DFT results

Formula	Symmetry	Case	Method	Remark	Result
AlBN2	P3m1	(0001) plane strained biaxially by -3%, remaining dimensions unchanged	PET-OMAD-S (machine-learned potential)	-	energy relative to the unstrained cell 30.44 meV/atom; mean in-plane stress, positive in tension -21.21 GPa
Sn2Ni3PdSi2	Pm	-	PET-OMat-S (machine-learned potential)	-	energy of formation -0.36 eV per atom
BaSrTiSnO6	F-43m	-	rigid-ion Morse (force field)	-	lowest optical phonon at the zone centre (negative if imaginary) 117.7 cm⁻¹
MnCr3Te4	P2/m	-	r2SCAN	-	density of states within about 0.2 eV of the Fermi level 0.495 states/eV per atom; spin polarisation near the Fermi level 36.46 %; largest spin moment on one atom 4.073 μB
YSc6InN8	C2/m	+0.8% uniaxial strain along [001]	PBE	-	volume 12.2 Å³ per atom
3R β-CuCNS	R3m	-	PBEsol	-	lowest optical phonon at the zone centre (negative if imaginary) 129.3 cm⁻¹; mean electronic relative permittivity 4.995; long-wavelength refractive index (mean over directions) 2.235; birefringence (extraordinary less ordinary index) 0.582
Al3B4N7	Cm	at 2 GPa	LDA	-	hole mass (harmonic mean over directions) 1.188 m_e
Mo3RuSi8	Cmmm	ε_[010] = +1%, uniaxial	PBEsol	-	longest distance from Si to its first shell of neighbours 2.599 Å; mean transverse strain -0.273 %
Ho3Co3GaGe8	Pm-3m	-	PBE	-	volume 17.0 Å³ per atom
Hf2PbBaO6	P4/mmm	-	SevenNet-l3i5 (machine-learned potential)	-	lowest optical phonon at the zone centre (negative if imaginary) -79.91 cm⁻¹
In2CuAg5	Pmm2	ε_[010] = +3%, uniaxial	PET-OMAD-S (machine-learned potential)	-	energy relative to the unstrained cell 2.006 meV/atom; uniaxial stress, positive in tension 1.452 GPa
VZn3	Pm-3m	-	PBEsol	-	density of states within about 0.2 eV of the Fermi level 0.464 states/eV per atom; mean Fermi velocity 3.785 10⁵ m/s
Cs6OCl4	R-3c	+2% uniaxial strain along [0001], other dimensions held	PBEsol	-	energy relative to the unstrained cell 1.215 meV/atom; uniaxial stress, positive in tension 0.508 GPa
NbHf3O8	Amm2	ε_biax = +0.75% in the (001) plane	PBE	doubtful	density of states within about 0.4 eV of the Fermi level 0.300 states/eV per atom
CuAg5Sb2	Pmm2	-	LDA	-	volume 17.5 Å³ per atom
Al2RhCo	Imm2	-	MACE-MPA-0 (machine-learned potential)	-	energy of formation -0.83 eV per atom